{"formula": "single O atom inserted into amorphous Cu50Zr50", "case": "one simulation box, energy maximum along the lowest-barrier percolating route, surrounded by Zr at 1.98, 2.03 and 2.05 Å", "xc": "r2SCAN meta-GGA", "remark": "a learned potential made the glass", "imaginary mode frequency of O, lowest of three, host atoms frozen [cm^-1]": 221, "partial-Hessian vibrational frequency (only the O atom displaced, middle of three modes) [cm^-1]": 508, "ν_max of the three O modes (host fixed) [cm^-1]": 553}